Computed values

Compound	Case	Theory	Remark	Result
Si(100)-(2×1):H with one H per dimer atom	etch step (*O)(*Si)(*SiH)SiF + HF(g) + H2O(g) → (*Si)(*SiH)SiF2···*OH + H2O(g) (HF adding across the Si-O back bond, with H2O as the proton's relay; O inserted in one of its back bonds), in-plane cell area of 1.18 nm²	r2SCAN+rVV10	-	zero-point correction to the activation barrier (from the adsorbed state) -0.03 eV; zero-point correction to the transition-state energy (relative to the separated reactants) 0.14 eV; zero-point correction to the co-adsorption energy of both molecules before reaction 0.17 eV; zero-point correction to the reaction energy (from the separated reactants to the separated products) 0.10 eV
non-crystalline HfO2 with 6.7 F atoms per square nanometre	etch step *HfF4 + *O + HF(g) + H2O(g) → *HfF4-F + *O-H + H2O(g) (HF splitting its H-F bond over HfF4 and O, with H2O as the proton's relay), one Hf at the site coordinated before the step to O at 1.96, 2.03 and 2.03 Å and F at 2.16, 2.18, 2.25 and 2.43 Å, 1.19 nm² simulation cell	r2SCAN+rVV10	one patch of a glass that a learned potential made; one site of one small amorphous model; the saddle covers only a later part of the step; the surface is metastable, as it has a lower form	zero-point correction to the activation barrier (from the adsorbed state) 0.04 eV; zero-point correction to the transition-state energy (relative to the separated reactants) 0.20 eV